Simulation summary

At the DFT-r2SCAN level, rhombohedral KMoBr6 (space group R-3m, No. 166) shows a total magnetic moment per atom of 0.12 μB/atom. According to DFT-r2SCAN, orthorhombic Re3Fe3Ga2 (space group Pmmm, No. 47) (with the lattice vectors of Mn3Fe3Ga2) has a total magnetic moment per atom of 0.98 μB/atom.